Compound  Symmetry  System  Method  Remark  Chemical ordering energy from a cluster expansion fitted to a machine-learning potential and rescaled to DFT [meV/atom]
Zn2Fe4Ba3As4P2  #139  pair: As P  PET-OMATPES, in a cluster expansion on structures that the potential relaxed and DFT didn't  from a poor fit and not scaled to DFT  -7